Simulation summary

We ran HSE06 on the As_Si-V_Si associate in low quartz (silicon(IV) oxide) (remark: As_Si–v_Si(-5) can rearrange into a lower defect; the host may rearrange around As_Si–v_Si(-5); As_Si–v_Si(-5) may not be converged; v_Si(-4) may not be converged) and found that its binding energy (positive if they attract) (As_Si(-1) + v_Si(-4) → As_Si–v_Si(-5)) is -0.90 eV.

When the V_O defect in triclinic C13H8AgF3N2O3S2 (P-1, no. 2) (Wyckoff position 2i (0.29, 0.53, 0.64), chemical potentials set by the decomposition products) is calculated with r²SCAN+rVV10 with HSE06 band edges, the formation energy with Fermi level at valence band top (charge +1) is 1.03 eV and the formation energy with Fermi level at valence band top (charge 0) is 0.70 eV.

When the triclinic CuSeO4·5H2O(0 1 -1) surface (P-1, no. 2) (terminated by H (out of SeH), with OH (out of O2H), O (out of OH), H, H (out of OH), O (out of O2H), OH, Se (out of SeH) and H beneath) is calculated with r²SCAN+rVV10, the moment within spheres of topmost atoms (Cu) is 0.74 μB.

We ran r2SCAN on the Heusler GaNbNi2(1 1 1) surface (Fm-3m, no. 225) (terminated by a half-occupied layer of Ga, with Ni beneath) and found that its tensile surface stress averaged over directions is 1.4 N/m.

When the Li_Mg defect in corundum-type Ta2Mg4O9 (Wyckoff position 4d (1/3, 2/3, 0.31)) is calculated with HSE06 (remark: further charges may be stable), the transition level above valence band (+1/-1) is 0.91 eV and the transition level below conduction band (+1/-1) is 5.13 eV.

We ran HSE06 on the S_O-S_O associate in β-gallium sesquioxide (remark: S_O–S_O(+4) may not be converged; the host may rearrange around S_O–S_O(+4); shallow levels aren't counted) and found that its highest stable charge is 4 e.

We ran r²SCAN with HSE06 band edges on the F_O defect in clinopyroxene zinc metasilicate (C2/c, no. 15) (site (0.12, 0.26, 0.13), multiplicity 8, Wyckoff letter f) and found that its emission width at 300 K (hole capture at charge 0) is 0.76 eV.

We ran r²SCAN with HSE06 band edges on the Mg_i defect in orthorhombic MgTe2O5 (Pbcn, no. 60) (in the growth environment that most promotes this defect) (remark: further charges may be stable) and found that its formation energy with Fermi level in mid gap is 3.68 eV.

We ran r2SCAN on the monoclinic AuGeP(1 0 0) surface (C2, no. 5) (P-terminated, with Ge beneath, from the bulk band edges) and found that its ionization energy is 5.11 eV.

We ran r²SCAN+rVV10 with HSE06 band edges on the Ba_i defect in monoclinic TiBa2S4 (P21/m, no. 11) (remark: further charges may be stable) and found that its transition level above valence band (+2/+1) is 2.46 eV and its transition level below conduction band (+2/+1) is 0.84 eV.

When the Ni_Mg defect in spinel MgY2S4 (in the growth environment that most promotes this defect) is calculated with r²SCAN with HSE06 band edges, the formation energy with Fermi level in mid gap is 1.00 eV.

We ran HSE06 on the Y_Cd defect in orthorhombic CdYCsSe3 (Cmcm, no. 63) (remark: further charges may be stable) and found that its transition level above valence band (+1/0) is 2.66 eV and its transition level below conduction band (+1/0) is 0.48 eV.

When interstitial Ni diffusion in hafnium(IV) oxide (HfO2) (monoclinic, net charge 0) is calculated with HSE06 (remark: this method missed its lab check), the migration barrier (within the (1 0 0) plane) is 1.85 eV.

We ran r2SCAN on the neutral V_Ge defect in tetragonal BaGe2P2 (P42mc, no. 105) (Wyckoff position 4e at (0.17, 0.5, 0.62), Ge-rich limit) (remark: ends as P on Ge's site beside a vacancy of P) and found that its change of net moment is 0.0 μB.

We ran HSE06 on the Be_In-V_P associate in cubic indium monophosphide (F-43m, no. 216) (remark: shallow levels aren't counted) and found that its highest stable charge is 2 e and its lowest stable charge is 0 e.

We ran r²SCAN with HSE06 band edges on the Ba_Cs defect in orthorhombic NbCsB2O6 (Pmn21, no. 31) (in the growth environment that most promotes this defect) (remark: further charges may be stable) and found that its formation energy with Fermi level in mid gap is -0.85 eV.

We ran r²SCAN with HSE06 band edges on the Mn_Li defect in monoclinic Li2B6O9F2 (Cc, no. 9) (Wyck. 4a, frac. coords. 0 0.04 0) and found that its zero phonon line (hole capture at charge -1) is 5.54 eV, its relaxation energy (hole capture at charge -1) is 2.57 eV, its mean phonon energy (hole capture at charge -1) is 94 meV, its classical barrier to nonradiative capture (hole capture at charge -1) is 0.86 eV, its emission peak if radiative (hole capture at charge -1) is 2.97 eV and its emission width at 300 K (hole capture at charge -1) is 1.19 eV.

We ran r2SCAN on monoclinic BiLaBa2O6 (C2/m, no. 12) and found that its nearest neighbours (Bi–O) is 2.11 Å, its nearest neighbours (La–O) is 2.36 Å and its nearest neighbours (Ba–O) is 2.71 Å.

We ran r2SCAN on a dilute Rh solute in SrRuO3 (I4/mcm) (remark: it replaces Ru; with a chemical potential of -1.12 eV for the replaced atom) and found that its heat of solution from its element is -0.33 eV.

When the wurtzite-stannite copper cadmium germanium sulfide(1 1 0) surface (CdS-terminated, with CuS beneath) is calculated with r2SCAN, the outer atoms move out from slab middle (Cd) is -0.56 Å and the outer atoms move out from slab middle (S) is 0.06 Å.

We ran r²SCAN with HSE06 band edges on Ti on Pt's site in Ba4PtTi2O10 (Cmce) (in the growth that favours it most) and found that its formation energy with Fermi level at valence band top (charge 0) is 0.21 eV, its formation energy with Fermi level at valence band top (charge -1) is 4.05 eV and its formation energy with Fermi level at valence band top (charge -2) is 8.10 eV.

When the V_O defect in hexagonal ZrK2Si3O9 (P63/m, no. 176) (site multiplicity 6, Wyckoff letter h, frac. coords 0.48 0.39 0.25) is calculated with DD-RSH-CAM, the transition level above valence band (+2/0) is 4.89 eV, the transition level below conduction band (+2/0) is 4.24 eV, the transition level above valence band (0/-1) is 8.73 eV, the transition level below conduction band (0/-1) is 0.40 eV, the transition level above valence band (-1/-2) is 8.93 eV and the transition level below conduction band (-1/-2) is 0.19 eV.

When the N_O defect in hexagonal yttrium indate (P63cm, no. 185) (4b position, fractional coordinates 1/3, 2/3, 0.24) is calculated with r²SCAN with HSE06 band edges, the transition level above valence band (+3/+2) is 0.93 eV, the transition level below conduction band (+3/+2) is 2.64 eV, the transition level above valence band (0/-1) is 1.96 eV and the transition level below conduction band (0/-1) is 1.61 eV.

We ran HSE06 on trigonal Mo3SCl7 (P3m1, no. 156) and found that its theoretical layer band gap is 2.47 eV.

We ran HSE06 on the Ga_Sn-Ga_Sn associate in tetragonal tin(II) oxide and found that its net spin moment (charge +2) is 0 μB, its net spin moment (charge 0) is 0 μB and its net spin moment (charge -2) is 0 μB.

We ran r2SCAN on the tetragonal barium metatitanate(1 0 0) surface (P4mm, no. 99) (terminated by a half-occupied layer of TiO2, with BaO beneath) and found that its tensile surface stress averaged over directions is 2.4 N/m.

When the orthorhombic Bi6In2Sr5(1 2 0) surface (Pbam, no. 55) (Sr-terminated, with SrBi beneath and, on the other side, SrBi-terminated, with 2 Bi beneath) is calculated with r²SCAN+rVV10, the mean surface energy is 0.54 J/m² and the mean tensile surface stress averaged over directions is 0.4 N/m.

We ran r²SCAN+rVV10 on the neutral V_Nb defect in monoclinic NbTlOBr4 (C2, no. 5) (Nb-rich growth conditions) and found that its unrelaxed formation energy is 14.73 eV.

We ran r2SCAN on the (1 1 0) face of orthorhombic gadolinium orthoaluminate (GdAlO3) (Imma, no. 74) (terminated by a half-occupied layer of GdO, with O beneath) and found that its surface energy is 1.92 J/m2.

When the monoclinic C8H40N4O16P4(0 1 0) surface (P21/c, no. 14) (H-terminated, with H, CH (out of CH3), O (out of PO), H (out of H2N), O, HN (out of H2N), P (out of PO), 2 H (out of CH3), CHO and O beneath, from the bulk band edges) is calculated with HSE06, the electron affinity is -0.45 eV.

We ran HSE06 on the V_Ga defect in rhombohedral Ga4HgP4Se (R3m, no. 160) (Wyck. 3a, frac. coords. 0 0 0.59) and found that its transition level above valence band (0/-1) is 0.41 eV and its transition level below conduction band (0/-1) is 1.22 eV.

When the (001) surface of Hf3ZnN (Cmcm) (ending in Hf over N and, on the other side, ending in HfZn over Hf) is calculated with r2SCAN, the mean surface energy is 2.15 J/m² and the mean tensile surface stress averaged over directions is 3.0 N/m.